Computed values

Q: What does r2SCAN give for an O atom (bonded to 2 In and 1 Ga; 3.55 Å from the defect) at interstitial H (charge -1; as a hydroxyl; nearest metals Ga at 2.3 Å, Zn at 2.5 Å, Ga at 2.7 Å, Ga at 2.8 Å and Zn at 3.0 Å) in amorphous InGaZnO4 of low density (4.75 g/cm³) (remark: such values missed their lab check; a learned potential made the glass; it may ionize in a larger cell; metals trap two of the electrons, and in HSE06 such forms are almost never as stable as charge +1; includes a lasting rearrangement of the glass)?
A: The quadrupole coupling C_Q of ¹⁷O is 5.27 MHz and the field-gradient asymmetry η is 0.60.